First-principles data

Q: What does r2SCAN+rVV10 give for P21/m TiS3(001) on R-3c Al2O3(01-12), fit 2?
A: The work of separation per unit area is 0.404 J/m², the closest atomic contact across the interface is 2.86 Å and the interfacial dipole is -0.549 eV.